* α-cristobalite SiO2(101) surface with 4.9 single silanol groups per nm², band of the O-H stretch of hydrogen-bonded OH bonded to Hf and Si (one mode per cell) at the reacting site after the step O-Hf(C5H5)(OH)2* + H2O → O-Hf(OH)3* + CpH (earlier: HfCp(NMe2)3 binds at O-H and loses NMe2 as HNMe2, then H2O replaces the grafted group's NMe2 with OH, releasing HNMe2 (twice)), cell area 1.6 nm²: PBEsol (remark: such values missed their lab check in r2SCAN+rVV10; the product may have lower forms) ν̃_harm 3110 cm^-1